## O8PbZn7 (P3m1)
LDA results
calculated smallest direct gap: 2.058 eV

## C6H4BCl3N2Te (C2/m)
PBEsol+D3(BJ) results
calculated smallest direct gap: 1.300 eV

## Mg2CdHgTe4 (I-4), +3% biaxial strain in the (001) plane
r²SCAN results
calculated smallest direct gap: 1.398 eV

## carbon dioxide (P42/mnm)
HSE06+D3 results
calculated smallest direct gap: 8.740 eV
hole mass (harmonic mean over directions): 3.396 m_e